First-principles data

r2SCAN+rVV10 predicts that LaSbO3 (P21/m) has an electrons per atom (filled shells, Sb 5p) of 1.6, a band centre from the valence band top (filled shells, Sb 5p) of -4.23 eV, an electrons per atom (filled shells, O 2p) of 4.9 and a band centre from the valence band top (filled shells, O 2p) of -3.22 eV.

r2SCAN predicts that RhIr2 (P-3m1) has an electrons per atom (filled shells, Rh 4d) of 8.2, a band centre from the Fermi level (filled shells, Rh 4d) of -3.24 eV, an electrons per atom (filled shells, Ir 5d) of 7.8 and a band centre from the Fermi level (filled shells, Ir 5d) of -3.93 eV.